{"compound": "Lu2S3", "space_group": "Pnma, #62", "system": "+2% strain along the [001] axis, no transverse cell relaxation", "method": "r²SCAN", "mean electron mass [electron masses]": 0.45}